An H atom (of a hydroxyl; nearest O at 0.983 and 1.71 Å; its O has Zn at 1.97 Å (which has 4 O), Zn at 2.15 Å (5 O), Ga at 2.18 Å (6 O)) at interstitial H (charge -1; as a hydroxyl; nearest metals Zn at 2.5 Å, Ga at 2.6 Å, Ga at 2.6 Å, Zn at 2.7 Å and In at 3.0 Å) in a-InGaZnO4 was studied in HSE06 on r²SCAN geometries (remark: such values missed their lab check, which had only other elements; a learned potential made the glass; it may ionize in a larger cell; metals trap two of the electrons, and in HSE06 such forms are almost never as stable as charge +1; includes a lasting rearrangement of the glass), where its quadrupole coupling C_Q of ²H equals 0.231 MHz and its field-gradient asymmetry η equals 0.02.